DFT results

1. MgCuGaSn₃As₆ [P2₁, no. 4]: DFT-r2SCAN magnetic moment 0.00 μB per atom
2. Fe₃Co₄Al intermetallic [P4/mmm, no. 123]: DFT-r2SCAN magnetic moment 1.87 μB per atom
3. ordered Sc₀.₅Al₀.₅N [R3̄m, no. 166]: DFT-HSE06 magnetic moment 0.00 μB per atom
4. thallium calcium nitride (TlCaN) [P4/nmm, no. 129]: DFT-r2SCAN magnetic moment 0.00 μB per atom
5. Ba2Mg3F10 [C2/m]: DFT-r2SCAN magnetic moment 0.00 μB per atom
6. La₂Mg₂Zn₂HfWO₁₂ [P2/c, no. 13]: DFT-r2SCAN magnetic moment 0.00 μB per atom
7. LiSc₂HfTiN₅ [P4₁, no. 76]: DFT-HSE06 magnetic moment 0.00 μB per atom
8. Hf2TiGeO8 [I-4]: r2SCAN+rVV10 magnetic moment 0.00 μB per atom